First-principles data

diamond cubic Si (Fd-3m), interstitial C next to interstitial F, charge 0, spin 1/2, about Cs symmetry, nucleus: Si with 4 Si at 2.32 to 2.36 Å, 3.29 Å from the atom with the most spin, mean of 2 alike by PBEsol on HSE06 geometries (remark: sensitive to the k-mesh) => local spin population from Voronoi analysis 0.030 electrons